Computed values

## 2H-MoSe2 [P63/mmc], interstitial Na
DD-RSH-CAM results
remark: a lower state may be missing; this method missed its lab check
most positive stable charge: 1 e
minimum stable charge q_min: 0.00 e

## alpha-quartz SiO2 [P3221], Fe on Si's site
r2SCAN with HSE06 band edges results
remark: this method missed its lab check
most positive stable charge: 1 e
minimum stable charge q_min: -2 e

## Ge, substitutional manganese
r2SCAN with HSE06 band edges results
remark: a further charge may be stable; this method missed its lab check
most positive stable charge: 0.00 e
minimum stable charge q_min: -1 e

## InP, substitutional iodine on the phosphorus site
hybrid DFT (HSE06) results
most positive stable charge: 2 e
minimum stable charge q_min: 0.00 e

## wurtzite InN [P63mc], interstitial Fe
r2SCAN with HSE06 band edges results
remark: a lower state may be missing; a charge may not be stable; a further charge may be stable; this method missed its lab check
most positive stable charge: 3 e

## CuAu-ordered GaAlAs₂ [P4̄m2], gold interstitial, ordered alloy
DD-RSH-CAM results
remark: a lower state may be missing; this method missed its lab check
most positive stable charge: 1 e
minimum stable charge q_min: -1 e

## GaP, nickel interstitial
DD-RSH-CAM results
remark: a lower state may be missing; this method missed its lab check
most positive stable charge: 2 e
minimum stable charge q_min: 0.00 e

## beta-MoSi₂, hydrogen interstitial
DD-RSH-CAM results
remark: this method missed its lab check
most positive stable charge: 1 e
minimum stable charge q_min: 0.00 e